Formula & Symmetry & Case & Theory & Remark & γ_surf [J m-2] & experimental value \\
\hline
tetragonal HfZrTi2N4 (110) & P4mm & 11.0 Å film & MS-B86bl & doubtful: it includes the strain energy of another functional's geometry & 1.20 & - \\
TaNb2Si6 & C222 & (001) surface, 13.1 Å film & WC & doubtful: it includes the strain energy of another functional's geometry & 2.52 & - \\
CuI2Br & P21/m & (110) surface, 11.2 Å film & PBEsol & - & 0.16 & - \\
monoclinic CoNi2Se4 (001) & C2/m & 5.3 Å film & r²SCAN & - & 0.72 & - \\
hexagonal Cu2Si (10-10) & P-62m & 15.9 Å film & HISS & doubtful: it includes the strain energy of another functional's geometry & 1.20 & - \\
Pd3Au3Ag & P63/m & (0001) surface, 11.7 Å film & BEEF-vdW & doubtful: it includes the strain energy of another functional's geometry & 0.94 & - \\
hexagonal HfPo (11-20) & P6_3/mmc & 5.6 Å film & r2SCAN+SOC & doubtful: it includes the strain energy of another functional's geometry & 0.59 & - \\
monoclinic Ag2Zn8Ga (100) & C2/m & 13.4 Å film & LDA & doubtful: it includes the strain energy of another functional's geometry & 1.33 & - \\
monoclinic La2AlSi (100) & P2_1/m & 5.8 Å film & OFR2 & doubtful: it includes the strain energy of another functional's geometry & 1.08 & - \\
RbSbF3Br & P-1 & (010) surface, 20.4 Å film & HISS & doubtful: it includes the strain energy of another functional's geometry & 0.12 & - \\
orthorhombic Pb5S2SeTe2 (010) & Imm2 & 9.3 Å film & LDA & doubtful: it includes the strain energy of another functional's geometry & 0.29 & - \\
CoAuIn & P3m1 & (11-20) surface, 8.9 Å film & MACE-MPA-0 (machine-learned potential) & - & 0.53 & - \\
Cu2STe & I-42d & (110) surface, 7.7 Å film & WC & doubtful: it includes the strain energy of another functional's geometry & 0.46 & - \\
half-Heusler ScNiSb (110) & - & 10.7 Å film & PBEsol & - & 1.59 & - \\
FeTi2O5 & Cmcm & (001) surface, 20.0 Å film & HSE06 & - & 1.10 & - \\
monoclinic Fe2Ir5Ni2 (110) & C2/m & 10.6 Å film & HSE06 & not the ground state; doubtful: it includes the strain energy of another functional's geometry & 2.64 & - \\
monoclinic BaAuBiSe3 (010) & P2_1/m & 8.5 Å film & SCAN+rVV10 & doubtful: it includes the strain energy of another functional's geometry & 0.32 & - \\
rhombohedral IrRh2CoAl4 (11-20) & R-3m & 4.2 Å film & SevenNet-0 (machine-learned potential) & - & 1.91 & - \\
rhombohedral Sr2RhZn (11-20) & R3m & 8.6 Å film & r2SCAN+D3(BJ) & - & 0.81 & - \\
Cu2AlTeSe2 & Cmc21 & (100) surface, 17.7 Å film & PET-MAD-S 1.6 (machine-learned potential) & - & 0.35 & - \\
orthorhombic Ni2Si (010) & Pmmn & 9.4 Å film & r²SCAN & - & 2.11 & - \\
orthorhombic Ga (010) & Cmcm & 8.0 Å film & r2SCAN+D3(BJ) & - & 0.93 & Ga (Cmce): mean surface energy 0.77 J/m² (293 K) \\
tetragonal TiNb4C4 (001) & I4/m & 4.4 Å film & r²SCAN & - & 1.96 & - \\
rhombohedral Ni3Au2In2 (0001) & R-3m & 13.3 Å film & MACE-MPA-0 (machine-learned potential) & - & 1.03 & - \\
trigonal CaAg2Se2 (11-20) & P-3m1 & 4.3 Å film & PBEsol & - & 0.49 & - \\
tetragonal AuAgIn (110) & I4mm & 10.1 Å film & HSE06 & doubtful: it includes the strain energy of another functional's geometry & 0.44 & - \\
hexagonal BaIr (11-20) & P6_3/mmc & 5.3 Å film & r2SCAN+SOC & doubtful: it includes the strain energy of another functional's geometry & 0.56 & - \\
TiS & I41md & (110) surface, 11.3 Å film & WC & doubtful: it includes the strain energy of another functional's geometry & 1.77 & - \\
orthorhombic AgTlS (010) & Pnma & 4.3 Å film & PBEsol & - & 0.30 & - \\
orthorhombic TiTaMo3 (010) & Fmm2 & 9.1 Å film & r²SCAN & - & 2.62 & - \\
orthorhombic HfCoAl2 (001) & Cmcm & 9.9 Å film & MACE-MPA-0 (machine-learned potential) & - & 2.09 & - \\
TiTa & P4/mmm & (110) surface, 8.2 Å film & HSE06 & doubtful: it includes the strain energy of another functional's geometry & 2.00 & - \\